Calculated properties

C paired with Si in Al24Ga12N36
functional: HSE06 momentum matrix elements and transition energies
radiative electron capture coefficient: 4.78 10⁻¹³ cm³/s

silicon pair defect in GaN
functional: HSE06 momentum matrix elements and transition energies
radiative electron capture coefficient: 1.14 10⁻¹³ cm³/s

Zn paired with P in Ga30In6N36
functional: HSE06 momentum matrix elements and transition energies
radiative electron capture coefficient: 0.747 10⁻¹³ cm³/s

Al17Ga13In6N36:Hg
functional: HSE06 momentum matrix elements and transition energies
radiative electron capture coefficient: 0.421 10⁻¹³ cm³/s

Al10Ga26N36:C
functional: HSE06 momentum matrix elements and transition energies
radiative electron capture coefficient: 0.536 10⁻¹³ cm³/s

Sr paired with O in GaN
functional: HSE06 momentum matrix elements and transition energies
radiative electron capture coefficient: 2.06 10⁻¹³ cm³/s

Al26Ga10N36:Be
functional: HSE06 momentum matrix elements and transition energies
radiative electron capture coefficient: 0.320 10⁻¹³ cm³/s

Al16Ga14In6N36:Hg
functional: HSE06 momentum matrix elements and transition energies
radiative electron capture coefficient: 0.383 10⁻¹³ cm³/s

Al18Ga12In6N36:Hg
functional: HSE06 momentum matrix elements and transition energies
radiative electron capture coefficient: 0.425 10⁻¹³ cm³/s

Al25Ga5In6N36:Mg
functional: HSE06 momentum matrix elements and transition energies
radiative electron capture coefficient: 0.597 10⁻¹³ cm³/s

Al12Ga24N36:Hg
functional: HSE06 momentum matrix elements and transition energies
radiative electron capture coefficient: 0.600 10⁻¹³ cm³/s